Computed values

With r²SCAN, we obtain for ZrAgGa (P-62m) a D(E) averaged from about 0.2 eV below to about 0.2 eV above E_F of 0.311 states/eV per atom, a VRH shear modulus G of 49.97 GPa, a VRH Young's modulus of 131.8 GPa, a c11 of 178.8 GPa, a c12 of 88.21 GPa and a c13 of 97.46 GPa.
Calculations on anti-CdI2-type Ti2O (P-3m1) with GFN1-xTB (tight binding) yield a D(E) averaged from about 0.2 eV below to about 0.2 eV above E_F of 2.302 states/eV per atom and a Fermi-surface average of v_F of 0.797 10⁵ m/s.
Calculations on AuAgCu2In (R3m) with r²SCAN yield a D(E) averaged from about 0.2 eV below to about 0.2 eV above E_F of 0.311 states/eV per atom.
Calculations on Ti2SbBi (R-3m) with PBEsol yield a D(E) averaged from about 0.2 eV below to about 0.2 eV above E_F of 0.854 states/eV per atom, a Fermi-surface average of v_F of 2.431 10⁵ m/s, a VRH shear modulus G of 38.79 GPa, a VRH Young's modulus of 101.7 GPa, a c11 of 136.7 GPa and a c12 of 56.66 GPa.
With rev-vdW-DF2, we obtain for TaW2S4Se2 (P3m1) (+1.5% biaxial strain in the (0001) plane) a D(E) averaged from about 0.2 eV below to about 0.2 eV above E_F of 0.294 states/eV per atom, a strain-induced change in total energy of 6.293 meV/atom and an average in-plane stress (tensile positive) of 3.523 GPa.
With HSE06, we obtain for TiNi5 (Cmmm) (biaxially strained by +1.5% in the (001) plane, cell otherwise fixed) a D(E) averaged from about 0.2 eV below to about 0.2 eV above E_F of 0.480 states/eV per atom, a strain-induced change in total energy of 6.906 meV/atom and an average in-plane stress (tensile positive) of 6.345 GPa.
Calculations on CdGeS2 (P4/mmm) (on the lattice of MgGeS2) with r²SCAN yield a D(E) averaged from about 0.2 eV below to about 0.2 eV above E_F of 0.054 states/eV per atom, a VRH shear modulus G of 48.44 GPa, a VRH Young's modulus of 125.7 GPa, a c11 of 165.8 GPa, a c12 of 98.54 GPa and a c13 of 44.71 GPa.
Calculations on Au5Zn (P-62m) (-1% uniaxial strain along [0001]) with r²SCAN yield a D(E) averaged from about 0.2 eV below to about 0.2 eV above E_F of 0.261 states/eV per atom, a strain-induced change in total energy of 0.419 meV/atom and an axial stress under uniaxial loading (tensile positive) of -0.498 GPa.